First-principles data

compound  symmetry  theory  remark  mixing enthalpy with respect to P4/mmm Ca₃MgAg₂ and P4/mmm Ca₃MgCu₂ [meV atom⁻¹]
Ca3MgCuAg  I4/mmm  AM05  doubtful: it includes the strain energy of another functional's geometry  6.492